First-principles data

Mo3Si (space group Pm-3n), B trapped at a vacancy of Mo, B next to 2 Si and 6 Mo, including the vacancy's formation, B taken from α-rhombohedral B, removed Mo referred to the pure element by RPBE on rescaled r2SCAN geometries (remark: not checked against measurements) => solution energy (without zero-point energy) 2.15 eV
cubic Mo3Al (space group Pm-3n), point defect K(Al) by PBEsol on r2SCAN geometries (remark: not checked against measurements) => solution energy (against bulk K and bulk Al) 8.25 eV
tetragonal Nb4N3 (space group I4/mmm), point defect H(i), most stable position, H coordination: 6 Nb, H source: H2(g) by r2SCAN+rVV10 on rescaled r2SCAN geometries (remark: not checked against measurements) => solution energy (without zero-point energy) -0.52 eV, solution energy (with zero-point energy from r2SCAN) -0.50 eV
added Re atom in a-Ta39Al14N47, largest-void insertion with ionic relaxation, mean of the per-site values by PBEsol on r2SCAN geometries (remark: not checked against measurements; a learned potential made the glass) => solution energy (against bulk Re) 2.08 eV
an extra Ni atom in amorphous SiBCN with 8% H, charge -1, Fermi level at mid-gap, mean over cells' lowest sites by r2SCAN+rVV10 on r2SCAN geometries (remark: not checked against measurements; the glass is a bond-switching model; the guest binds to a flaw of the glass in some cells; the glass settled further in some cells) => solution energy (against bulk Ni) 0.96 eV, solution energy (against a free Ni atom) -3.89 eV
added Ni atom in a-GeSe, defect charge +2, EF at mid-gap, mean over cells (lowest-energy site in each) by HSE06 on r2SCAN geometries (remark: not checked against measurements; a learned potential made the glass) => solution energy (against a free Ni atom) -3.26 eV
trigonal Ta2N (space group P-31m), point defect Zn(N), lowest-energy inequivalent site by RPBE on r2SCAN geometries (remark: not checked against measurements) => solution energy (against bulk Zn and N2) 6.12 eV
an extra Mo atom in amorphous Sc2O3, charge +1, Fermi level at mid-gap, mean over cells' lowest sites by HSE06 on r2SCAN geometries (remark: not checked against measurements; a learned potential made the glass; charge or spin leaves the guest in some cells; an electronic state is unsure) => solution energy (against a free Mo atom) -2.69 eV
tetragonal Ta (space group P42/mnm), B at a vacancy trap site, most stable inequivalent Ta site, 10 Ta neighbours around B, including the vacancy formation energy, α-rhombohedral B as the B reference by PBEsol on rescaled r2SCAN geometries (remark: not checked against measurements) => solution energy (without zero-point energy) 0.86 eV
WC (space group P-6m2), interstitial V by optB86b-vdW on r2SCAN geometries (remark: not checked against measurements) => solution energy (against bulk V) 8.21 eV
cubic HfN (space group Fm-3m), point defect Ga(Hf) by RPBE on r2SCAN geometries (remark: not checked against measurements) => solution energy (against bulk Ga and bulk Hf) 4.09 eV
cubic PtAl2 (space group Fm-3m), point defect Mo(Al) by r²SCAN (remark: not checked against measurements) => solution energy (against bulk Mo and bulk Al) 2.41 eV
cubic RuSi (space group Pm-3m), point defect Ag(Si), rich limits from the elemental reference phases or the onset of spontaneous vacancy formation, neglecting secondary compound phases by RPBE on r2SCAN geometries (remark: not checked against measurements; may not be converged with the cell's size) => solution energy (Ru-rich, Ag from bulk Ag) 1.79 eV, solution energy (Si-rich, Ag from bulk Ag) 2.27 eV
cubic CoSi2 (space group Fm-3m), one F atom captured by the Co monovacancy, F coordination: 2 Si, incl. E_f(V_Co) vs. elemental Co, F source: F2 gas by RPBE on rescaled r2SCAN geometries (remark: not checked against measurements) => solution energy (without zero-point energy) 0.63 eV, solution energy (with zero-point energy from r2SCAN) 0.65 eV
amorphous TiSi2O6, one N2 molecule, at one cell's lowest site, centred 3.01 Å from the nearest atom of the undisturbed glass, closest contact N to O 2.95 Å by r2SCAN on r2SCAN+rVV10 geometries (remark: not checked against measurements; a learned potential made the glass) => solution energy (from the free gas, negative if bound) -0.04 eV
hexagonal MoC (space group P-6m2), point defect W(i) by RPBE on r2SCAN geometries (remark: not checked against measurements; it pushes an atom of Mo off its site) => solution energy (against bulk W) 8.68 eV
orthorhombic Ni2Si (space group Pnma), point defect Co(Si), rich limits from the elemental reference phases or the onset of spontaneous vacancy formation, neglecting secondary compound phases by optB86b-vdW on r2SCAN geometries (remark: not checked against measurements) => solution energy (Ni-rich, Co from bulk Co) 0.35 eV, solution energy (Si-rich, Co from bulk Co) 1.96 eV
orthorhombic TiSi (space group Pnma), point defect Sn(i) by PBEsol on r2SCAN geometries (remark: not checked against measurements; it pushes an atom of Si off its site) => solution energy (against bulk Sn) 5.53 eV
cubic Ni3Al (space group Pm-3m), one P atom captured by the Ni monovacancy, vacancy creation plus P insertion beside 8 Ni and 4 Al, PH3 dissociating to supply P and give off H2, removed Ni at the pure element's chemical potential by PBEsol on rescaled r2SCAN geometries (remark: not checked against measurements; run without spin, though r2SCAN would give the crystal moments) => solution energy (without zero-point energy) -1.33 eV, solution energy (with zero-point energy from r2SCAN) -1.51 eV
hexagonal Zr (space group P63/mmc), point defect Be(i) by PBEsol on r2SCAN geometries (remark: not checked against measurements) => solution energy (against bulk Be) 1.40 eV
MoSi2 (space group I4/mmm), Co on Mo's site, rich limits set by the pure elements or spontaneous vacancies, ignoring other compounds by PBEsol on r2SCAN geometries (remark: not checked against measurements; may not be converged with the cell's size) => solution energy (Mo-rich, Co from bulk Co) 1.83 eV, solution energy (Si-rich, Co from bulk Co) 0.03 eV
hexagonal MoP (space group P-6m2), point defect Pt(P), rich limits from the elemental reference phases or the onset of spontaneous vacancy formation, neglecting secondary compound phases by optB86b-vdW on r2SCAN geometries (remark: not checked against measurements) => solution energy (Mo-rich, Pt from bulk Pt) 1.61 eV, solution energy (P-rich, Pt from bulk Pt) 2.98 eV
added Ir atom in a-Si4O5N2, defect charge +2, EF at mid-gap, mean over cells (lowest-energy site in each) by PBEsol on r2SCAN geometries (remark: not checked against measurements; a learned potential made the glass) => solution energy (against bulk Ir) 6.04 eV, solution energy (against a free Ir atom) -2.34 eV
NbAl3 (space group I4/mmm), Pt on Nb's site, rich limits set by the pure elements or spontaneous vacancies, ignoring other compounds by RPBE on r2SCAN geometries (remark: not checked against measurements) => solution energy (Nb-rich, Pt from bulk Pt) 0.31 eV, solution energy (Al-rich, Pt from bulk Pt) -1.37 eV